Calculated properties

formula  system  theory  remark  result
In-Ga-Zn oxide (amorphous, 1:4:1 metal atomic ratio)  O atom (bonded to 1 In, 2 Ga and 1 Zn at 1.87 to 2.33 Å), defect-free, melt-quenched sample 8  r²SCAN  such values missed their lab check; a learned potential made the glass; the sign means little, as η is near 1  C_Q (e²qQ/h) of ¹⁷O -3.47 MHz; asymmetry ηQ of the quadrupole coupling tensor 0.95
amorphous In-Ga-Zn oxide (In:Ga:Zn = 1:1:2)  In atom (bonded to 5 O; to 6 O without the defect; 2.27 Å from the defect) at an O vacancy (charge +2; the missing O was bonded to 2 In, 1 Ga and 1 Zn; nearest metals In at 2.3 Å, Zn at 2.5 Å, Ga at 2.8 Å, In at 2.8 Å and Ga at 3.0 Å)  r²SCAN  such values missed their lab check, which had only other elements; a learned potential made the glass  QCC C_Q for In-115 213 MHz; asymmetry ηQ of the quadrupole coupling tensor 0.66